Simulation summary

formula; space group; case; theory; remark; Si-29 contact hyperfine constant [MHz]; ²⁹Si anisotropic hyperfine parameter b (with A∥ = a + 2b) [MHz]
4H-SiC; P63mc; Si on C's site next to interstitial O, 4H polytype, charge +1, spin 1/2, on the quasi-cubic site of C, about C1 symmetry, nucleus: Si with 1 O at 1.65 Å and 3 C at 1.85 to 1.86 Å, 2.79 Å from the atom with the most spin; DD-PBE0 on HSE06 geometries; "this charge is never the stable one; the isotropic part lacks core polarization"; -47.4; -5.68